Calculated properties

Bi2S2Se, two-dimensional crystal
functional: DFT (PBEsol)
remark: doubtful
electron affinity: 5.0 eV

lanthanum tantalate(100) slab (I-4m2, No. 119), d_slab = 8.0 Å
functional: r2SCAN meta-GGA
electron affinity: 2.2 eV

aluminum trichloride, point defect Si_Al in a sheet, on 1 of 8 sublattice sites
functional: HSE03
electron affinity: 4.7 eV

SnF2 (P41212), (001) surface, 15.0 Å film
functional: PBE0@PBE
electron affinity: 2.2 eV

TeCrO6 (Pm), sheet, 2 layers
functional: HSE06 hybrid DFT
remark: doubtful
electron affinity: 6.5 eV

SnGeSeTe (Pm, No. 6), two-dimensional crystal, layer count 2
functional: rev-vdW-DF2
remark: doubtful
electron affinity: 3.5 eV

GaInS2 (R3m, No. 160), two-dimensional crystal, 1L nanosheet
functional: optB88-vdW
remark: doubtful
electron affinity: 4.8 eV

AgCu2Cl3 (I-4m2), (100) surface, 5.7 Å film
functional: DFT (PBEsol)
electron affinity: 3.9 eV